First-principles data

Calculations on Si on N's site in WN [Pm-3m] (rich limits set by the pure elements or spontaneous vacancies, ignoring other compounds) with DFT-r2SCAN (remark: not checked against measurements) yield a Si impurity formation energy in the W-rich limit, referenced to bulk Si of 1.68 eV and a Si impurity formation energy in the N-rich limit, referenced to bulk Si of 2.63 eV. With HSE06 on r2SCAN geometries, we obtain for an extra Li atom in amorphous WO3 (charge +1, Fermi level at mid-gap, mean over cells' lowest sites) (remark: not checked against measurements; a learned potential made the glass; the glass settled further in some cells) a solution energy referenced to the isolated Li atom of -6.61 eV. Calculations on one HCl molecule in organosilica glass (SiCOH) with Si:CH3 = 3:1 (model composition Si30C10O55H30) (at one cell's lowest site, centred 2.72 Å from the nearest atom of the undisturbed glass, closest contact H to O 1.79 Å) with r2SCAN+rVV10 (remark: not checked against measurements; the glass is a bond-switching model) yield a binding energy of the dissolved species in the host (free gas as zero, negative if bound) of -0.44 eV and a zero-point energy (ZPE) contribution to the energy of solution of 0.05 eV. With DFT-r2SCAN, we obtain for interstitial W in amorphous Ir45Ta55 (relaxed from the largest voids, mean over sites) (remark: not checked against measurements; a learned potential made the glass) an E_sol (ref. bulk W) of 0.84 eV and a solution energy at the transition state of the lowest-barrier hop (bulk W reference) of 2.46 eV. Calculations on a sodium atom occupying a silicon lattice site (NaSi) in tantalum disilicide (TaSi2) [P6222] with PBEsol on r2SCAN geometries (remark: not checked against measurements) yield a solution energy of Na relative to bulk Na and bulk Si of 3.39 eV. Calculations on a magnesium atom occupying an aluminum lattice site (MgAl) in ruthenium aluminide (RuAl) [Pm-3m] (rich limits set by the pure elements or spontaneous vacancies, ignoring other compounds) with PBEsol on r2SCAN geometries (remark: not checked against measurements) yield a Mg impurity formation energy in the Ru-rich limit, referenced to bulk Mg of 0.63 eV and a Mg impurity formation energy in the Al-rich limit, referenced to bulk Mg of 1.89 eV. Calculations on one HCl molecule in amorphous SiCN:H with a hydrogen content of 39 at.% (simulation cell Si36N22C28H54) (at one cell's lowest site, centred 2.7 Å from the nearest atom of the undisturbed glass, closest contact H to N 1.66 Å) with r2SCAN+rVV10 (remark: not checked against measurements; the glass is a bond-switching model; for the intact gas, which may also react with the glass) yield a binding energy of the dissolved species in the host (free gas as zero, negative if bound) of -0.61 eV and a zero-point energy (ZPE) contribution to the energy of solution of 0.05 eV. Calculations on a lanthanum atom occupying a tungsten lattice site (LaW) in tungsten disilicide (WSi2) [I4/mmm] with RPBE on r2SCAN geometries (remark: not checked against measurements; may not be converged with the cell's size) yield a solution energy of La relative to bulk La and bulk W of 5.58 eV. With RPBE on rescaled r2SCAN geometries, we obtain for the V_Si–C complex in titanium monosilicide (TiSi) [Pnma] (C next to 7 Ti and 2 Si, including the vacancy's formation, C taken from diamond, removed Si referred to the pure element) (remark: not checked against measurements) a dissolution energy neglecting zero-point vibrations of 1.99 eV. Calculations on an interstitial hydrogen atom (H_i) in vanadium aluminum carbide (V2AlC) [P63/mmc] (most stable site, H next to 3 V and 3 Al and 1 C, H taken from H2 gas) with DFT-r2SCAN (remark: not checked against measurements) yield a dissolution energy neglecting zero-point vibrations of 0.28 eV and a zero-point-corrected energy of solution ΔE_sol of 0.32 eV. With r2SCAN+rVV10 on r2SCAN geometries, we obtain for interstitial Zn in amorphous MgAl2O4 (charge +2, Fermi level at mid-gap, mean over cells' lowest sites) (remark: not checked against measurements; a learned potential made the glass) an E_sol (ref. bulk Zn) of 0.40 eV and a solution energy referenced to the isolated Zn atom of -1.29 eV. With DFT-r2SCAN, we obtain for a manganese atom occupying an aluminum lattice site (MnAl) in copper dialuminide (CuAl2) [I4/mcm] (remark: not checked against measurements) a solution energy of Mn relative to bulk Mn and bulk Al of 0.10 eV. With HSE06 on r2SCAN geometries, we obtain for an interstitial Ga atom in fluorinated silicate glass (SiOF) containing 7% F (charge +1, Fermi level at mid-gap, mean over cells' lowest sites) (remark: not checked against measurements; the glass is a bond-switching model) a solution energy referenced to the isolated Ga atom of -2.06 eV. With DD-PBE0 on r2SCAN geometries, we obtain for interstitial Li in a-C:H (36 at.% H) (charge +1, Fermi level at mid-gap, mean over cells' lowest sites) (remark: not checked against measurements; the glass is a bond-switching model) a solution energy referenced to the isolated Li atom of -1.49 eV. With r2SCAN+rVV10 on r2SCAN geometries, we obtain for an extra Bi atom in hydrogenated amorphous silicon carbonitride (SiCN:H) with 39% H (charge -1, Fermi level at mid-gap, mean over cells' lowest sites) (remark: not checked against measurements; the glass is a bond-switching model) an E_sol (ref. bulk Bi) of 1.82 eV and a solution energy referenced to the isolated Bi atom of -0.73 eV. With DFT-r2SCAN, we obtain for an extra Sn atom in hydrogenated amorphous silicon carbonitride (SiCN:H) with 39% H (charge +1, Fermi level at mid-gap, mean over cells' lowest sites) (remark: not checked against measurements; the glass is a bond-switching model) an E_sol (ref. bulk Sn) of 2.58 eV and a solution energy referenced to the isolated Sn atom of -0.54 eV.